crystal, symmetry, functional, result
Ca2PbSnSe4, Cmmm, r²SCAN+rVV10, wavenumber of the softest optical phonon 48 1/cm; wavenumber of the highest vibrational mode at the Brillouin zone center with TO–LO splitting 215 1/cm
lead sulphide, Pnma, r²SCAN+rVV10, wavenumber of the softest optical phonon 14 1/cm; wavenumber of the highest vibrational mode at the Brillouin zone center with TO–LO splitting 262 1/cm
scandium palladium arsenide ScPdAs, F4̄3m, r²SCAN+rVV10, wavenumber of the softest optical phonon 181 1/cm; wavenumber of the highest vibrational mode at the Brillouin zone center with TO–LO splitting 254 1/cm
barium mercury iodide BaHgI₂, Fm3̄m, r²SCAN+rVV10, wavenumber of the softest optical phonon 44 1/cm; phonon ω_max 112 1/cm
NH₄Na₂I₃, Imm2, r²SCAN+rVV10, wavenumber of the softest optical phonon 26 1/cm; wavenumber of the highest vibrational mode at the Brillouin zone center with TO–LO splitting 3442 1/cm; frequency ω for in-phase motion of sodium and its periodic copies 101 1/cm
lithium fluorosulfate, C2/m, r²SCAN+rVV10, wavenumber of the softest optical phonon 21 1/cm; wavenumber of the highest vibrational mode at the Brillouin zone center with TO–LO splitting 1413 1/cm; frequency ω for in-phase motion of lithium and its periodic copies 409 1/cm
Mg₂RuC₆N₆, P3̄1m, r²SCAN+rVV10, wavenumber of the softest optical phonon 130 1/cm; wavenumber of the highest vibrational mode at the Brillouin zone center with TO–LO splitting 2188 1/cm; total width Δω of the hyperbolic spectral ranges 126 1/cm; lowest polar transverse optical phonon frequency ω_TO 144 1/cm
niobium dioxychloride, Ama2, r²SCAN+rVV10, wavenumber of the softest optical phonon 70 1/cm; wavenumber of the highest vibrational mode at the Brillouin zone center with TO–LO splitting 929 1/cm; total width Δω of the hyperbolic spectral ranges 497 1/cm; lowest polar transverse optical phonon frequency ω_TO 88 1/cm
barium mercury oxide Ba₂HgO₃, R3̄m, r²SCAN+rVV10, wavenumber of the softest optical phonon 50 1/cm; wavenumber of the highest vibrational mode at the Brillouin zone center with TO–LO splitting 718 1/cm; total width Δω of the hyperbolic spectral ranges 228 1/cm
zirconium titanium oxide ZrTi₂O₆, P3̄1m, r²SCAN+rVV10, wavenumber of the softest optical phonon -13 1/cm
thallium copper zinc sulfide TlCuZnS₂, I4̄m2, r²SCAN+rVV10, wavenumber of the softest optical phonon 35 1/cm; wavenumber of the highest vibrational mode at the Brillouin zone center with TO–LO splitting 295 1/cm; frequency ω for in-phase motion of copper and its periodic copies 103 1/cm
LuB3O6, Ibam, r²SCAN+rVV10, wavenumber of the softest optical phonon 57 1/cm; wavenumber of the highest vibrational mode at the Brillouin zone center with TO–LO splitting 1556 1/cm; total width Δω of the hyperbolic spectral ranges 721 1/cm; lowest polar transverse optical phonon frequency ω_TO 151 1/cm
Cs2K7O3I3, P4/mmm, r²SCAN+rVV10, wavenumber of the softest optical phonon 24 1/cm; wavenumber of the highest vibrational mode at the Brillouin zone center with TO–LO splitting 323 1/cm; frequency ω for in-phase motion of potassium and its periodic copies 112 1/cm
lutetium rhodium arsenide LuRh₂As₂, I4/mmm, r²SCAN, wavenumber of the softest optical phonon 46 1/cm; maximum zone-center phonon frequency without the nonanalytic correction 289 1/cm; frequency ω for in-phase motion of lutetium and its periodic copies 69 1/cm
Bi₂SnPo₂Te₂, R3̄m, r²SCAN+rVV10, wavenumber of the softest optical phonon 29 1/cm; wavenumber of the highest vibrational mode at the Brillouin zone center with TO–LO splitting 133 1/cm
w-boron nitride, P6₃mc, r²SCAN+D4, wavenumber of the softest optical phonon 488 1/cm; wavenumber of the highest vibrational mode at the Brillouin zone center with TO–LO splitting 1307 1/cm; total width Δω of the hyperbolic spectral ranges 45 1/cm
calcium lead sulfide CaPbS₂, R3̄m, r²SCAN, wavenumber of the softest optical phonon 67 1/cm; lowest polar transverse optical phonon frequency ω_TO 67 1/cm; width of the negative-permittivity region between 30 and 330 cm⁻¹ 83 1/cm
Ta₃O₇F, Cmm2, r²SCAN+rVV10, wavenumber of the softest optical phonon 30 1/cm; wavenumber of the highest vibrational mode at the Brillouin zone center with TO–LO splitting 976 1/cm
calcium lead bromide CaPb₂Br₆, P6̄2m, r²SCAN+rVV10, wavenumber of the softest optical phonon -20 1/cm; phonon ω_max 205 1/cm
Li3BN2, C2/m, r²SCAN+rVV10, wavenumber of the softest optical phonon 88 1/cm; wavenumber of the highest vibrational mode at the Brillouin zone center with TO–LO splitting 1838 1/cm; total width Δω of the hyperbolic spectral ranges 560 1/cm
zirconium titanium sulfide Zr₅Ti₉S₂₈, P2/m, r²SCAN+rVV10, wavenumber of the softest optical phonon 27 1/cm; wavenumber of the highest vibrational mode at the Brillouin zone center with TO–LO splitting 382 1/cm
lithium rhodanide, Pnma, r²SCAN+rVV10, wavenumber of the softest optical phonon 63 1/cm; wavenumber of the highest vibrational mode at the Brillouin zone center with TO–LO splitting 2136 1/cm; total width Δω of the hyperbolic spectral ranges 290 1/cm; lowest polar transverse optical phonon frequency ω_TO 190 1/cm
bismuth scandium nitride BiScN₂, R3̄m, r²SCAN+rVV10, wavenumber of the softest optical phonon 48 1/cm; wavenumber of the highest vibrational mode at the Brillouin zone center with TO–LO splitting 544 1/cm
AlNaSeS, Ima2, r²SCAN+rVV10, wavenumber of the softest optical phonon 41 1/cm; wavenumber of the highest vibrational mode at the Brillouin zone center with TO–LO splitting 486 1/cm; frequency ω for in-phase motion of sodium and its periodic copies 123 1/cm